Simulation summary

Sc2Ti2O7 (C2/m) by r²SCAN → stiffness coefficient c46 11.2 GPa
CrMnS4 (#12) by r²SCAN+rVV10 → stiffness coefficient c44 34.8 GPa, stiffness coefficient c55 23.8 GPa, stiffness coefficient c66 29.9 GPa, stiffness coefficient c15 -8.0 GPa, stiffness coefficient c25 -8.1 GPa, stiffness coefficient c35 -24.7 GPa